DFT results

formula; theory; remark; energy relative to the composition-weighted average of GaAs and AlAs in their F4̄3m forms [meV per atom]
luzonite-type Ga₃AlAs₄; HSE06; doubtful: it includes the strain energy of another functional's geometry; 2.029
CuAu-I GaAlAs₂; r²SCAN; doubtful: it includes the strain energy of another functional's geometry; 3.386